When the (102) face of Li$_{2}$CaMgAl$_{2}$N$_{4}$ (space group P2$_{1}$, monoclinic) is calculated with DFT (r2SCAN), the surface energy is 1.17 J/m2.

We ran DFT (r2SCAN) on the (0001) face of Mg$_{2}$Ti$_{3}$Ga$_{2}$C$_{2}$ (space group P$\bar{3}$m1, trigonal) and found that its surface energy is 0.53 J/m2.

When the (105) surface of Ba2Rh2Cu4P5 (space group I4/mmm) is calculated with DFT (r2SCAN), the surface energy is 0.81 J/m2.

When the ($\bar{1}$11) face of LiSr$_{15}$(O$_{2}$)$_{16}$ (space group Cm, monoclinic) is calculated with DFT (r2SCAN), the surface energy is 0.33 J/m2.

We ran DFT (r2SCAN) on the (023) face of Hf$_{3}$O$_{3}$N$_{2}$ (space group Cmc2$_{1}$, orthorhombic) and found that its surface energy is 1.43 J/m2.

When the (101) face of NiGa$_{16}$Sn$_{7}$O$_{40}$ (space group Pmm2, orthorhombic) (spin polarisation off) is calculated with DFT (r2SCAN), the surface energy is 1.05 J/m2.

When the (100) face of Ti$_{6}$Ge$_{5}$ (space group Ibam, orthorhombic) is calculated with DFT (r2SCAN), the surface energy is 1.59 J/m2.

When the (10$\bar{1}$0) face of Si$_{3}$O$_{3}$(PO$_{4}$)$_{2}$ (space group P$\bar{3}$c1, trigonal) is calculated with r2SCAN+rVV10, the surface energy is 1.57 J/m2.

When the (0001) face of NaBa$_{4}$C$_{12}$H$_{8}$ (space group P3m1, trigonal) is calculated with r2SCAN+rVV10, the surface energy is 0.11 J/m2.

We ran DFT (r2SCAN) on the (2$\bar{1}$$\bar{1}$1) face of Ta$_{6}$BCN (space group P312, trigonal) and found that its surface energy is 2.60 J/m2.

When the (10$\bar{1}$4) face of BaCaMgMoO$_{6}$ (space group R3, rhombohedral) is calculated with DFT (r2SCAN), the surface energy is 1.16 J/m2.

When the (11$\bar{1}$) face of Sm$_{4}$(HO$_{2}$)(SeO$_{3}$)$_{4}$(OH)$_{3}$·4H$_{2}$O (space group P1, triclinic) is calculated with r2SCAN+rVV10, the surface energy is 0.42 J/m2.

We ran DFT (r2SCAN) on the (20$\bar{2}$1) face of CaPd$_{5}$ (space group P6/mmm, hexagonal) and found that its surface energy is 1.41 J/m2.

We ran r2SCAN+rVV10 on the (311) face of ordered Ga$_{0.875}$Al$_{0.125}$As (space group F$\bar{4}$3m, cubic) and found that its surface energy is 1.05 J/m2.

When the (023) surface of Zr3FeN (space group Cmcm) is calculated with DFT (r2SCAN), the surface energy is 1.97 J/m2.

We ran DFT (r2SCAN) on the (100) face of ordered In$_{0.25}$Al$_{0.75}$P (space group Pmc2$_{1}$, orthorhombic) and found that its surface energy is 0.91 J/m2.

We ran r2SCAN+rVV10 on the (011) surface of La3Sb2N (space group Pnma) and found that its surface energy is 0.90 J/m2.

We ran DFT (r2SCAN) on the (001) face of V$_{8}$GaSi$_{7}$As$_{8}$ (space group P$\bar{4}$m2, tetragonal) and found that its surface energy is 1.04 J/m2.

When the (11$\bar{2}$0) face of MnFe$_{5}$Si$_{4}$ (space group R$\bar{3}$m, rhombohedral) is calculated with DFT (r2SCAN), the surface energy is 2.08 J/m2.

When the (100) face of Li$_{2}$MgCl$_{4}$ (space group Cmmm, orthorhombic) is calculated with r2SCAN+rVV10, the surface energy is 0.35 J/m2.

When the (100) face of orthorhombic CaBiZnO₂(AsO₄) (space group Pnma, #62) is calculated with DFT (r2SCAN), the surface energy is 0.87 J/m2.

We ran DFT (r2SCAN) on the (113) face of RhIr$_{3}$Si$_{2}$ (space group P$\bar{4}$m2, tetragonal) and found that its surface energy is 2.23 J/m2.

We ran DFT (r2SCAN) on the (101) surface of Na8GaAl4HSi6BO26F (space group P1) and found that its surface energy is 1.04 J/m2.

When the (111) face of CoRhGa$_{2}$ (space group Fm$\bar{3}$m, cubic) is calculated with DFT-PBEsol, the surface energy is 1.76 J/m2.

We ran DFT (r2SCAN) on the (10$\bar{1}$0) face of Cu$_{2}$TiO$_{3}$ (space group P6$_{3}$/mmc, hexagonal) and found that its surface energy is 0.30 J/m2.

We ran DFT (r2SCAN) on the (201) face of Al$_{2}$Se$_{3}$ (space group Cc, monoclinic) and found that its surface energy is 0.41 J/m2.

We ran DFT (r2SCAN) on trigonal LuCuZn₂O₄(11-20) (space group P-3m1, no. 164) and found that its surface energy is 1.13 J/m2.

We ran DFT (r2SCAN) on the (310) face of InSbO$_{4}$ (space group I4$_{1}$md, tetragonal) and found that its surface energy is 1.33 J/m2.

We ran DFT (r2SCAN) on the (110) surface of TaO2 (space group I41/a) and found that its surface energy is 1.35 J/m2.

When the (100) face of ordered HfGe$_{0.5}$Si$_{1.5}$ (space group Amm2, orthorhombic) is calculated with DFT (r2SCAN), the surface energy is 1.43 J/m2.

We ran r2SCAN+rVV10 on the (011) face of CaIr$_{2}$B$_{2}$ (space group Fddd, orthorhombic) and found that its surface energy is 2.20 J/m2.

When the (01$\bar{1}$2) face of Ni$_{3}$V$_{2}$O$_{8}$ (space group R$\bar{3}$m, rhombohedral) is calculated with DFT (r2SCAN), the surface energy is 1.14 J/m2.